Calculated properties

r2SCAN meta-GGA run on Ca2MnTaO6 [P21/m] finished: energy of formation = -3.03 eV per atom
r2SCAN meta-GGA run on Ti2AlCa3Si3O14F [P-1] finished: net moment = 0.00 μB per atom
RPA, on RPBE's structures run on Ru2Mo [C2/m], (20-1) surface plane finished: adsorption energy of CO in the RPA = -1.50 eV
r2SCAN meta-GGA run on MnV6Si [Pm-3], (210) surface plane (remark: on (210), O next to V, H to Mn and V) finished: energy of H2O's fragments side by side in r2SCAN = -2.60 eV
the study of adsorption in HSE06+D4 (starting from r²SCAN's structures) run on Zr4N3 [C2/m], (31-1) surface plane finished: adsorption energy of CO by HSE06+D4 = -3.90 eV
r2SCAN meta-GGA run on Fe3Er2Si5 [P4/mnc] finished: energy of formation = -0.57 eV per atom
HSE06, as a correction to r²SCAN+rVV10 run on VLi3O4 [Pmn21], (010) surface plane finished: ionisation energy by HSE06 = 7.51 eV, electron affinity by HSE06 at the most stable face = 1.76 eV
r2SCAN meta-GGA run on MgNbN2 [P63/mmc] finished: net moment = 0.00 μB per atom